First-principles data

Formula	Space group	System	Method	Remark	Result
Ti7VN8	Fm-3m	-	PBEsol	-	K_0 307 GPa
Y6Ir5	I4/mmm	-	r²SCAN	-	heat of formation -0.8 eV/atom
Cu15Si4-type Li15Ge4(110) slab	-	-	RPBE	-	RPBE-calculated hydrogen adsorption energy ΔE_H* -0.45 eV; ΔE_ads(OH) at the RPBE level -2.03 eV; RPBE adsorption energy of H relative to that of OH 1.59 eV
orthorhombic Sr2ZnP2	Cmc21	-	HSEsol	-	heat of formation -1.1 eV/atom
monoclinic La4PdCu3(10-1) slab	Pm	-	LDA	-	surface formation energy 1.1 J m-2
tetragonal Ba3Sc2F12	P4/mbm	-	HSE06	-	calculated smallest direct band-gap energy E_g,dir 8.61 eV; calculated band gap with SOC 8.60 eV
Mg3WO6	P21/c	-	r2SCAN+rVV10	-	heat of formation -2.8 eV/atom
Ba8W7N24S	P1	(001) surface	r²SCAN	may be polar	surface formation energy 0.8 J m-2